First-principles data

| formula | space group | system | theory | result |
|---|---|---|---|---|
| Ti4PAsBiSb | P2/m | -1.5% biaxial strain in the (001) plane | r²SCAN | unit-cell edge length a 6.387 angstrom; b 3.633 angstrom; cell length c 6.856 angstrom; density ρ 6.888 g/cm3; average nearest-neighbour interatomic distance 2.536 angstrom; minimum first-shell distance around P 2.381 angstrom |
| Cs2PbClI5 | I4mm | - | r²SCAN | computed VBM–CBM gap 0.00 eV |